Calculated properties

According to DFT (r2SCAN), RhPdSn [No. 62] has a density-of-states ratio g(EF)/⟨g(E)⟩ (average taken on the fuller side) of 0.617 and a fuller-side mean DOS ⟨N(E)⟩ of 0.93 per eV per atom.
At the DFT (r2SCAN) level, Cu6Sn5 [No. 15] shows a density-of-states ratio g(EF)/⟨g(E)⟩ (average taken on the fuller side) of 0.883 and a fuller-side mean DOS ⟨N(E)⟩ of 0.35 per eV per atom.